Computed values

r2SCAN meta-GGA predicts that LaMo2B6 (space group No. 71) has a color coordinate L* of 76, a color coordinate a* of 0.00, a CIELAB b* of 6 and a CIELAB chroma C* of 6. r2SCAN meta-GGA predicts that Ni3B (space group No. 63) has a color coordinate L* of 80, a color coordinate a* of 1, a CIELAB b* of 13 and a CIELAB chroma C* of 13.